Computed values

A neutral Zr vacancy (next to 3 Si and 4 Zn) in Zr2ZnSi [Amm2] (28-atom cell) was studied in DFT (LDA), where its mean density of states in a window of roughly ±0.4 eV centred on E_F equals 0.730 states/eV per atom.
TiVGe [Pnma, #62] was studied in DFT-PBEsol, where its mean density of states in a window of roughly ±0.4 eV centred on E_F equals 0.663 states/eV per atom.
Ti2VO4 [Fdd2, #43] was studied in DFT-PBEsol, where its mean density of states in a window of roughly ±0.4 eV centred on E_F equals 0.526 states/eV per atom, its spin polarisation near the Fermi level equals -17.13 % and its largest atomic spin magnetic moment equals 1.056 μB.
The neutral boron interstitial (B_i) in MgSc2Sn [P4/mmm, #123] (periodic cell with 32 atoms) was studied in DFT-PBEsol, where its mean density of states in a window of roughly ±0.4 eV centred on E_F equals 0.867 states/eV per atom.
Neutral gallium on the zinc site (Ga_Zn) in Ca2ZnGa6 [C2/m, #12] (periodic cell with 36 atoms) was studied in DFT-PBEsol, where its mean density of states in a window of roughly ±0.4 eV centred on E_F equals 0.337 states/eV per atom.
Calcium at the zirconium position (Ca_Zr) (8-fold site) in Mn5Si3-type Zr5Si3 (5% Ca substitution) was studied in DFT-PBEsol, where its mean density of states in a window of roughly ±0.4 eV centred on E_F equals 0.552 states/eV per atom.
Within DFT-PBEsol, cadmium at the aluminum position (Cd_Al) in Pt3Al [Pm-3m, #221] (sublattice concentration 1/8) is found to have a mean density of states in a window of roughly ±0.4 eV centred on E_F of 0.628 states/eV per atom.
Within DFT-PBEsol, Ti substituting for W (next to 2 Mo, 4 Pt and 6 W) in W3Mo3Pt2 [P4mm] (1 in 12) is found to have a mean density of states in a window of roughly ±0.4 eV centred on E_F of 0.846 states/eV per atom.
Within HSE12, Sr2Pt4AlGe3 [P-4m2] is found to have a mean density of states in a window of roughly ±0.4 eV centred on E_F of 0.401 states/eV per atom.
pentacopper silicide [P-62m, #189] was studied in hybrid DFT (HSE06), where its mean density of states in a window of roughly ±0.4 eV centred on E_F equals 0.253 states/eV per atom.
Ba2TiRuO6 [Fm-3m, #225] was studied in DFT (r2SCAN), where its mean density of states in a window of roughly ±0.4 eV centred on E_F equals 0.552 states/eV per atom.
The neutral fluorine interstitial (F_i) in InGa5N5Sb [P3m1, #156] (periodic cell with 36 atoms) was studied in hybrid DFT (HSE06), where its mean density of states in a window of roughly ±0.4 eV centred on E_F equals 0.075 states/eV per atom.